Simulation summary

[SevenNet-0+D3(BJ) (machine-learned potential)] Mg2ZnO3 (No. 71), (001) face, 4.5 Å thick: E_surf = 2.64 J m-2
[PET-OMAD-S (machine-learned potential)] Si2CGe (P3m1), (11-20) surface, 7.0 Å film: E_surf = 0.61 J m-2
[DFT-PBEsol] PdPtS2 (No. 25), (110) face, 12.1 Å thick: E_surf = 0.80 J m-2
[DFT-r2SCAN] alpha-bismuth, (11-20) face, 11.5 Å thick (remark: doubtful: it includes the strain energy of another functional's geometry): E_surf = 0.41 J m-2 [expt.: Bi (phase not stated): mean surface energy = 0.521 J/m² (512 K, in vacuum or argon)]
[PET-OMat-S (machine-learned potential)] Ru (Fm-3m), (001) surface, 9.4 Å film: E_surf = 3.01 J m-2
[DFT-PBEsol] Ga5PAs2Sb2 (No. 160), (11-20) face, 4.1 Å thick: E_surf = 0.48 J m-2
[SevenNet-0 (machine-learned potential)] rutile hafnium dioxide (No. 136), (110) face, 6.8 Å thick: E_surf = 0.83 J m-2
[DFT (LDA)] SrCuO2 (No. 63), (001) face, 4.0 Å thick: E_surf = 1.23 J m-2
[DFT-PBEsol] Cu2As (P4/nmm), (001) surface, 17.8 Å film (remark: doubtful: it includes the strain energy of another functional's geometry): E_surf = 0.88 J m-2
[DFT (LDA)] B2NP (R3m), (11-20) surface, 8.7 Å film (remark: doubtful: it includes the strain energy of another functional's geometry): E_surf = 0.81 J m-2
[PET-OMat-S (machine-learned potential)] HfNbCN (No. 160), (11-20) face, 4.8 Å thick: E_surf = 2.75 J m-2
[PET-OMat-S (machine-learned potential)] InAl2P3 (No. 156), (11-20) face, 7.9 Å thick: E_surf = 0.72 J m-2
[PET-OMat-S (machine-learned potential)] ordered CdSe0.5Te0.5 (No. 129), (100) face, 8.3 Å thick: E_surf = -0.04 J m-2
[PET-OMat-S (machine-learned potential)] ThCr2Si2-type BaRu2As2, (101) face, 7.9 Å thick: E_surf = 1.11 J m-2
[DFT-PBEsol] ordered ZnS0.5Se0.5 (No. 160), (11-20) face, 7.8 Å thick: E_surf = 0.43 J m-2
[DFT-PBE] Zr2Au (I4/mmm), (100) surface, 5.0 Å film: E_surf = 1.70 J m-2
[DFT-PBEsol] Ru2Pt (C2/m), (110) surface, 5.2 Å film: E_surf = 3.05 J m-2
[DFT-PBEsol] Mg3Zn2HgO6 (C2), (100) surface, 14.7 Å film: E_surf = 1.13 J m-2
[DFT-PBEsol] rock salt lutetium monosulfide (No. 225), (001) face, 15.9 Å thick: E_surf = 0.70 J m-2
[PET-OMat-S (machine-learned potential)] CuAl2-type Ta2Ni, (101) face, 9.6 Å thick: E_surf = 2.63 J m-2
[PBEsol+D3] Ga2AlAs2Sb (Cm), (010) surface, 4.2 Å film (remark: doubtful: it includes the strain energy of another functional's geometry): E_surf = 0.70 J m-2
[PET-OMat-S (machine-learned potential)] HfSiS (P4/nmm), (100) surface, 3.5 Å film: E_surf = 0.99 J m-2
[DFT-PBE] KIn3 (No. 225), (110) face, 8.0 Å thick (remark: doubtful: it includes the strain energy of another functional's geometry): E_surf = 0.15 J m-2
[DFT-PBE] AuCu3-type MgPd3, (111) face, 4.5 Å thick (remark: doubtful: it includes the strain energy of another functional's geometry): E_surf = 1.20 J m-2